DFT results

Mn2Pd12BiSb in I4/mmm (no spin) was studied in DFT (PBEsol), where its DOS within ~0.4 eV of E_F equals 1.475 states/eV per atom and its total energy relative to the ferromagnetically initialized calculation equals 1826 meV per Mn atom.

Within HSE12s, Co2Ni8PdPt in C2/m, No. 12 is found to have a DOS within ~0.4 eV of E_F of 0.237 states/eV per atom, a spin polarization around the Fermi energy of -20.11 % and a maximum local spin moment of 2.578 Bohr magnetons.

Within optPBE-vdW, Ba4BiO6 in R-3c, No. 167 (+1.2% biaxial strain in the (10-10) plane) is found to have a DOS within ~0.4 eV of E_F of 0.236 states/eV per atom.

Within OFR2, Ag8CuSn3 in P3m1, No. 156 (remark: doubtful) is found to have a DOS within ~0.4 eV of E_F of 0.361 states/eV per atom.

HfSe8TaTiZr in Cm, No. 8 was studied in rev-vdW-DF2, where its DOS within ~0.4 eV of E_F equals 0.370 states/eV per atom.

Within SG4, AuNi2Pd6Sn3 in C2/m, No. 12 is found to have a DOS within ~0.4 eV of E_F of 0.358 states/eV per atom.

Within hybrid DFT (HSE06), Mo16AgAu in C2/m (on the lattice of Ta16AgAu) (remark: doubtful: a control may not isolate what it is meant to, or may not be quite as described) is found to have a DOS within ~0.4 eV of E_F of 0.697 states/eV per atom.

MnW5 in Cmmm, No. 65 (spins ferromagnetic) was studied in DFT (PBEsol), where its DOS within ~0.4 eV of E_F equals 0.769 states/eV per atom, its spin polarization around the Fermi energy equals 34.62 % and its maximum local spin moment equals 1.526 Bohr magnetons.

Al2CdCu4Te8Zn in Amm2, No. 38 (+0.5% biaxial strain in the (001) plane) was studied in DFT (PBEsol), where its DOS within ~0.4 eV of E_F equals 0.460 states/eV per atom, its energy relative to the unstrained structure equals 0.252 meV atom⁻¹ and its ⟨σ_∥⟩ (tension positive) equals 0.207 GPa.

HfNi3P4PdTi2 in Pm, No. 6 (+2% biaxial strain in the (001) plane) was studied in MGGAC, where its DOS within ~0.4 eV of E_F equals 0.343 states/eV per atom.

Ge3Ni5Pt3Si5 in Cm, No. 8 was studied in DFT (r2SCAN), where its DOS within ~0.4 eV of E_F equals 0.301 states/eV per atom.

Al6PSb5 in Pmmm (at 3 GPa) was studied in DFT (r2SCAN), where its DOS within ~0.4 eV of E_F equals 0.436 states/eV per atom.

Within DFT (r2SCAN), TaCo in Pmma (on the lattice of TaIr) is found to have a DOS within ~0.4 eV of E_F of 1.060 states/eV per atom.

Within TM, La5ScSb6 in C2/m is found to have a DOS within ~0.4 eV of E_F of 0.198 states/eV per atom.

ordered V3Te0.5Se0.5 in P3, No. 143 (at 3 GPa) was studied in vdW-DF3-opt2, where its DOS within ~0.4 eV of E_F equals 0.643 states/eV per atom.

Within AM05, Ba3FeO9Sn2 in P-3m1, No. 164 (at 10 GPa) is found to have a DOS within ~0.4 eV of E_F of 0.223 states/eV per atom, a spin polarization around the Fermi energy of -22.79 % and a maximum local spin moment of 3.114 Bohr magnetons.

Cu2S3SeSnZn in Cc, No. 9 (+1% biaxial strain in the (001) plane) was studied in DFT (PBEsol), where its DOS within ~0.4 eV of E_F equals 0.310 states/eV per atom, its energy relative to the unstrained structure equals 1.194 meV atom⁻¹ and its ⟨σ_∥⟩ (tension positive) equals 1.037 GPa.

Within DFT (r2SCAN), IrMoO9Ti in P4mm, No. 99 is found to have a DOS within ~0.4 eV of E_F of 0.280 states/eV per atom and a maximum local spin moment of 0.567 Bohr magnetons.

Within optPBE-vdW, CoSSe in Pmn2_1, No. 31 (spins ferromagnetic) is found to have a DOS within ~0.4 eV of E_F of 0.730 states/eV per atom, a spin polarization around the Fermi energy of 2.05 % and a maximum local spin moment of 0.280 Bohr magnetons.

Within DFT (PBEsol), C2Hf3S2Zr in P-6m2, No. 187 (P-6m2 order with 15% unlike pairs) is found to have a DOS within ~0.4 eV of E_F of 0.199 states/eV per atom and an E − E(P3m1 ordering) of 0.957 meV atom⁻¹.

Within r²SCAN+SOC, Co3IrNi in Imm2, No. 44 (-1% biaxial strain in the (010) plane) is found to have a DOS within ~0.4 eV of E_F of 1.042 states/eV per atom, a maximum local spin moment of 1.925 Bohr magnetons and a largest magnitude of the atomic orbital moment μ_L of 0.089 Bohr magnetons.

Within DFT (LDA), In5Ni in I4/mcm, No. 140 is found to have a DOS within ~0.4 eV of E_F of 0.364 states/eV per atom.

NiPt3Si8 in Pm-3m, No. 221 was studied in DFT (r2SCAN), where its DOS within ~0.4 eV of E_F equals 0.260 states/eV per atom.

Within DFT (r2SCAN), Nb11Ta in Immm, No. 71 (-0.5% biaxial strain in the (010) plane) is found to have a DOS within ~0.4 eV of E_F of 1.376 states/eV per atom, an energy relative to the unstrained structure of 0.582 meV atom⁻¹ and a ⟨σ_∥⟩ (tension positive) of -0.911 GPa.